Computed values

* tetragonal Ag1 Ni5 (P4/mmm), fixed Pd5Ag cell: hybrid DFT (HSE06) (remark: doubtful: a control may not isolate what it is meant to, or may not be quite as described) DOS within ~0.2 eV of EF 0.475 states/eV per atom, spin polarisation near the Fermi level -51.97 %, max. atomic spin moment ms 1.168 μB